Simulation summary

Crystal  System  Functional  Remark  d(Cl–Zr) of the new bond in the product [Å]
amorphous ZrF4  ligand transfer F* + SiCl2(CH3)2 → Cl* + SiFCl(CH3)2, which hands Cl to a top Zr atom (originally bonded to 6 F), 1.39 nm² cell  r2SCAN+rVV10  one site of one small amorphous model  2.32